DFT results

Task: estimate the DFT-PBEsol result for a single Al adatom at a B step (with a triangular microfacet) of Cu(111) (remark: the adatom is metastable, as it's lower once it enters or rearranges the surface).
Answer: energy at the step's foot relative to the terrace -0.876 eV

Q: What does r2SCAN+rVV10 give for a single Rh adatom at an A-type step on Rh(111) with Ge in every other edge site (remark: the adatom is metastable, as it's lower once it enters or rearranges the surface; the slab's magnetism may be an artefact; the added element's arrangement is assumed)?
A: The energy at the step's foot relative to the terrace is -1.248 eV.

Task: estimate the RPBE result for a single Ir adatom at an Mn-substituted B-type step of Ir(111), with every second edge atom replaced by Mn (remark: the adatom is metastable, as it's lower once it enters or rearranges the surface; the added element's arrangement is assumed).
Answer: energy at the step's foot relative to the terrace -0.831 eV